Simulation summary

compound  functional  remark  interface separation energy [J m⁻²]
tetragonal iron platinum (101)/tetragonal magnesium fluoride (101) junction  r²SCAN+rVV10  this method failed a lab check: work of separation  1.17